{"compound": "trigonal ZrTiSbP", "space_group": "P3̄m1, #164", "method": "DFT-r2SCAN", "calculated Eg (with SOC) [eV]": 0.00}